We ran MS2 on trigonal Be$_2$Cd$_2$S$_3$Se (P3m1) and found that its calculated minimum vertical band gap is 1.429 eV.
We ran PBEsol on rhombohedral RbTeTl (R3m) and found that its calculated minimum vertical band gap is 1.708 eV.
When tetragonal CdMg$_2$Se$_4$Zn (P$\bar{4}$m2) is calculated with r²SCANh, the calculated minimum vertical band gap is 2.771 eV.
We ran PBEsol on trigonal CuS$_2$Y (P3m1) and found that its calculated minimum vertical band gap is 1.867 eV.
We ran ωB97X on monoclinic Ba$_2$CaSnTe$_4$ (P2/m) and found that its calculated minimum vertical band gap is 6.291 eV.
We ran BEEF-vdW on trigonal CdO$_6$SnTe (P312) (in the CdGeTeO$_6$ lattice) and found that its calculated minimum vertical band gap is 2.192 eV.
We ran RS-DDH on rhombohedral BrHOTh (R$\bar{3}$m) (in the ThOHCl lattice) and found that its calculated minimum vertical band gap is 5.337 eV.
We ran evGW@r²SCAN on BaTiF6 (R-3m) and found that its calculated minimum vertical band gap is 10.95 eV.